Simulation summary

Formula	Space group	Case	experimental value	Functional	Remark	Result
Ni2B	I4/mcm	-	a = 4.98, c = 4.24 Å (CuAl2 type (C16)), density = 7.9 g/cm³ (298 K)	PBE	-	cell length a 4.974 angstrom; lattice parameter c 4.266 angstrom; mass per unit volume 8.066 g/cm^3; mean nearest-neighbour distance 2.133 angstrom; separation of the closest pair of atoms 2.133 angstrom
Ge3 N8 Si3	#166	neutral vacancy on the N sublattice (next to 1 Ge and 3 Si), periodic cell with 28 atoms	-	PBEsol	-	average nearest-neighbor outward relaxation at the defect site 0.014 angstrom; maximum displacement of a host atom from its unrelaxed position 0.130 angstrom
WC-type NbN	#187	(112̄0) surface plane, 10.3 Å thick film	-	PBEsol	-	average DOS within approximately ±0.2 eV of the Fermi level 0.468 states/eV per atom
HfTi2N3	C2/c	(010) surface, 4.6 Å film	-	PBE	-	average DOS within approximately ±0.2 eV of the Fermi level 0.611 states/eV per atom
platinum sulfide (PtS₂)	#164	two-dimensional structure, 1 ML	-	PBE+D3(BJ)	-	E_vac − E_CBM 4.52 eV
CuAu-ordered Ga2AsSb	P-4m2	neutral Sb-on-As antisite, 32-atom cell, from the pure elements	-	PBEsol	doubtful	formation enthalpy 0.28 eV
Zn2TiO4	P4322	Au substituting for Zn (6-fold site), 1 in 8	-	r²SCAN	-	cell spin magnetic moment 0.999 μB; largest on-site spin moment 0.499 μB
S4 Se4 Ta1 W3	#156	neutral O at an interstitial site, periodic cell with 36 atoms	-	PBE+D3(BJ)	-	average DOS within approximately ±0.4 eV of the Fermi level 0.196 states/eV per atom